aqueous hydrolysis of the Si-N bond of Si(NHSiH3)2(OH)-NHSiH3 (Si3N4 cluster model) assisted by ethylenediamine (EDA), 3 extra explicit H2O, [etchant] = 1 M, associative pathway; ωB97M-V/SMD//B3LYP-D4 (remark: this method missed its lab check; the change with temperature is unreliable; ωB97M-V's Si-N barriers are far below those from measured etch rates); free energy of activation ΔG_act (80 °C, max. rise from reactants or any prior minimum): 76.0 kJ mol⁻¹; log10 of the pseudo-first-order Eyring rate constant per bond in s⁻¹ at 80 °C and 1 mol/L etchant: 1.6
the aqueous cleavage of the Sn-O bond of Sn(OH)2F-OSn(OH)3 (a cluster model of SnO2) by acid hydrolysis with H3O⁺, 3 further explicit waters, etchant at 1 mol/L, hydrolysis; ωB97M-V/SMD//B3LYP-D4 (remark: this method missed its lab check; the change with temperature is unreliable; the metal has fewer neighbors than in many solids, so may react far more easily than its film; the metal may hold too few waters; ωB97M-V's barriers on metals are below measured ones; forms with a further bridge, which can be much lower, were left out); free energy of activation ΔG_act (80 °C, max. rise from reactants or any prior minimum): 46.2 kJ mol⁻¹; log10 of the pseudo-first-order Eyring rate constant per bond in s⁻¹ at 80 °C and 1 mol/L etchant: 6.0; free energy of activation ΔG_act (160 °C, max. rise from reactants or any prior minimum): 47.3 kJ mol⁻¹; log10 of the pseudo-first-order Eyring rate constant per bond in s⁻¹ at 160 °C and 1 mol/L etchant: 7.3
the aqueous cleavage of the Si-O bond of Si(OH)3-OH by F⁻ with NH4⁺, 3 further explicit waters, etchant at 1 mol/L, its parts already together, associative path; ωB97M-V/SMD//B3LYP-D4 (remark: this method missed its lab check; the change with temperature is unreliable); free energy of activation ΔG_act (80 °C, max. rise from reactants or any prior minimum): 60.6 kJ mol⁻¹; log₁₀(k_TST/s⁻¹) per bond (80 °C, [preassociated etchant] = 1 M): 3.9
the aqueous cleavage of the Si-O bond of SiF3-OSiH3 (a cluster model of SiO2) by H3PO4 with H3O⁺, 3 further explicit waters, etchant at 1 mol/L, its parts already together, associative path; ωB97M-V/SMD//B3LYP-D4 (remark: this method missed its lab check; the change with temperature is unreliable; rough, as its top isn't a saddle); free energy of activation ΔG_act (80 °C, max. rise from reactants or any prior minimum): 61.5 kJ mol⁻¹; log₁₀(k_TST/s⁻¹) per bond (80 °C, [preassociated etchant] = 1 M): 3.8; free energy of activation ΔG_act (160 °C, max. rise from reactants or any prior minimum): 76.2 kJ mol⁻¹; log₁₀(k_TST/s⁻¹) per bond (160 °C, [preassociated etchant] = 1 M): 3.8
breaking of the Si–N bond by two molecules of aqueous HF in a Si(NH2)2F-NHSiH3 cluster representing silicon nitride, associative route in 1 M pre-associated etchant with 3 extra explicit solvent waters; ωB97M-V/SMD//B3LYP-D4 (remark: this method missed its lab check; the change with temperature is unreliable; probably overstates the barrier, as another protonated group would leave first; ωB97M-V's Si-N barriers are far below those from measured etch rates); free energy of activation ΔG_act (80 °C, max. rise from reactants or any prior minimum): 52.3 kJ mol⁻¹; log₁₀(k_TST/s⁻¹) per bond (80 °C, [preassociated etchant] = 1 M): 5.1
the aqueous cleavage of the Si-C bond of SiF3-CH3 (a cluster model of a low-k organosilicate) by acid hydrolysis with H3O⁺, 4 further explicit waters, etchant at 1 mol/L, associative path; ωB97M-V/SMD//B3LYP-D4 (remark: this method missed its lab check; the change with temperature is unreliable; probably too high, as the hydronium must stay beside the bond); free energy of activation ΔG_act (80 °C, max. rise from reactants or any prior minimum): 181.8 kJ mol⁻¹; log10 of the pseudo-first-order Eyring rate constant per bond in s⁻¹ at 80 °C and 1 mol/L etchant: -14.0; free energy of activation ΔG_act (160 °C, max. rise from reactants or any prior minimum): 198.1 kJ mol⁻¹; log10 of the pseudo-first-order Eyring rate constant per bond in s⁻¹ at 160 °C and 1 mol/L etchant: -10.9
Si–O bond cleavage in the silicon oxynitride cluster model Si(OSiH3)2(NH2)-OSiH3 by HF2⁻ in aqueous solution, 3 extra explicit H2O, [etchant] = 1 M, associative pathway; ωB97M-V/SMD//B3LYP-D4 (remark: this method missed its lab check; the change with temperature is unreliable; probably overstates the barrier, as another protonated group would leave first); free energy of activation ΔG_act (80 °C, max. rise from reactants or any prior minimum): 74.9 kJ mol⁻¹; log10 of the pseudo-first-order Eyring rate constant per bond in s⁻¹ at 80 °C and 1 mol/L etchant: 1.8
aqueous oxidation of the Si-P bond of SiH2(OH)-PH2 (a cluster model of phosphorus-doped silicon) by H2O2, 3 additional explicit water molecules, 1 M etchant, stepwise oxidation; ωB97M-V/SMD//B3LYP-D4 (remark: this method missed its lab check; the change with temperature is unreliable; leaves out a competing branch in which the oxidant splits); free energy of activation ΔG_act (80 °C, max. rise from reactants or any prior minimum): 116.4 kJ mol⁻¹; log10 of the pseudo-first-order Eyring rate constant per bond in s⁻¹ at 80 °C and 1 mol/L etchant: -4.4